Computed values

Formula, Case, Theory, Remark, C_Q(⁷¹Ga) [MHz]
amorphous InGaZnO₄ (a-InGaZnO₄), "Ga atom (bonded to 5 O; 3.85 Å from the defect) at an O vacancy holding one H (charge -1; as H on metal; the missing O was bonded to 3 In and 1 Zn; nearest metals Zn at 1.7 Å, In at 2.0 Å, In at 2.3 Å, In at 2.3 Å and Zn at 3.0 Å)", LAK on r2SCAN geometries, "such values missed their lab check; a learned potential made the glass; it may ionize in a larger cell; metals trap two of the electrons, and in HSE06 such forms are almost never as stable as charge +1", -7.7